formula	symmetry	functional	energy of formation [eV per atom]
Ba2B5O9Cl	Pnn2	r²SCAN	-2.9
Sr2Mg4Zn3Ga	P-4m2, tetragonal	r²SCAN	-0.2
Sr4NiSb3O12	Im-3m	r²SCAN+U	-2.3
HgUO4	Cmmm, orthorhombic	r²SCAN+rVV10	-2.3